Calculated properties

Calculations on the gas-phase dissociative ionization e⁻ + NbF4 → NbF3⁺ + F + 2 e⁻ with CCSD(T)//ωB97X-D3(BJ) (remark: not checked against measurements) yield a reaction threshold energy from thermochemistry at 0 K of 14.03 eV.

Calculations on the gas-phase ion-pair formation e⁻ + ZnMe2(NH3) → ZnMe(NH3)⁺ + CH3⁻ + e⁻ with B2GP-PLYP-D3(BJ)//ωB97X-D3(BJ) (remark: not checked against measurements) yield a reaction threshold energy from thermochemistry at 0 K of 8.08 eV.

With PBE0-D3(BJ)//ωB97X-D3(BJ), we obtain for the gas-phase dissociative electron attachment e⁻ + Mo(C4H6) → Mo⁻ + 1,3-C4H6 (ligand: butadiene) (remark: not checked against measurements; a ground state's spin is unsure) a reaction threshold energy from thermochemistry at 0 K of 0.83 eV.

Calculations on the gas-phase dissociative electron attachment e⁻ + InMeI → InI + CH3⁻ with PBE0-D3(BJ)//ωB97X-D3(BJ) (remark: not checked against measurements) yield a reaction threshold energy from thermochemistry at 0 K of 0.76 eV.

With B2GP-PLYP-D3(BJ)//ωB97X-D3(BJ), we obtain for the gas-phase ion-pair formation e⁻ + Ti(MeCp)Cl3 → Ti(MeCp)Cl2⁺ + Cl⁻ + e⁻ (remark: not checked against measurements) a reaction threshold energy from thermochemistry at 0 K of 7.71 eV.

Calculations on the gas-phase ion-pair formation e⁻ + V(NEtMe)4 → V(NEtMe)3⁻ + NEtMe⁺ (rearranged) + e⁻ with ωB97M-V//ωB97X-D3(BJ) (remark: not checked against measurements) yield a reaction threshold energy from thermochemistry at 0 K of 7.24 eV.

With PBE0-D3(BJ)//ωB97X-D3(BJ), we obtain for the gas-phase electron-impact dissociative ionization LaHCl₂ + e⁻ → Cl⁺ + LaHCl + 2e⁻ (remark: not checked against measurements) a reaction threshold energy from thermochemistry at 0 K of 18.22 eV.

With PBE0-D3(BJ)//ωB97X-D3(BJ), we obtain for the formation of the ZrF₂Cl⁺/Cl⁻ ion pair in electron collisions with free ZrF₂Cl₂ molecules (remark: not checked against measurements) a reaction threshold energy from thermochemistry at 0 K of 9.35 eV.

Calculations on the reaction TiF(OH)(g) + e⁻ → TiF(g) + OH⁻(g) with PBE0-D3(BJ)//ωB97X-D3(BJ) (remark: not checked against measurements) yield a reaction threshold energy from thermochemistry at 0 K of 3.50 eV.

Calculations on the gas-phase dissociative electron attachment e⁻ + SiH2Cl → SiHCl + H⁻ with r2SCAN-D4//ωB97X-D3(BJ) (remark: not checked against measurements) yield a reaction threshold energy from thermochemistry at 0 K of 2.07 eV.

With PBE0-D3(BJ)//ωB97X-D3(BJ), we obtain for the gas-phase dissociative electron attachment e⁻ + GeMe2Cl → GeMe2 + Cl⁻ (remark: not checked against measurements; a structure keeps a stray imaginary mode) a reaction threshold energy from thermochemistry at 0 K of -0.26 eV.

Calculations on the gas-phase dissociative ionization e⁻ + ZnMe(OSiMe3) → Zn(OSiMe3) + CH3⁺ + 2 e⁻ with PBE0-D3(BJ)//ωB97X-D3(BJ) (remark: not checked against measurements) yield a reaction threshold energy from thermochemistry at 0 K of 13.17 eV.

Calculations on the gas-phase dissociative ionization e⁻ + Ru(acac) → Ru⁺ + acac + 2 e⁻ (acac: acetylacetonato) with B2GP-PLYP-D3(BJ)//ωB97X-D3(BJ) (remark: not checked against measurements; a ground state's spin is unsure; an atom's spin-orbit lowering may be too small) yield a reaction threshold energy from thermochemistry at 0 K of 10.53 eV.

Calculations on the gas-phase dissociative ionization e⁻ + TaEtCl → TaCl + C2H5⁺ + 2 e⁻ with CCSD(T)//ωB97X-D3(BJ) (remark: not checked against measurements; a ground state's spin is unsure; spin-contaminated) yield a reaction threshold energy from thermochemistry at 0 K of 11.23 eV.

With B2GP-PLYP-D3(BJ)//ωB97X-D3(BJ), we obtain for the gas-phase dissociative ionization e⁻ + Nb(NtBu)H → NbH⁺ + NtBu + 2 e⁻ (remark: not checked against measurements) a reaction threshold energy from thermochemistry at 0 K of 12.72 eV.

With ωB97M-V//ωB97X-D3(BJ), we obtain for the gas-phase DEA reaction IF₅ + e⁻ → IF₄ + F⁻ (remark: not checked against measurements) a reaction threshold energy from thermochemistry at 0 K of 0.42 eV.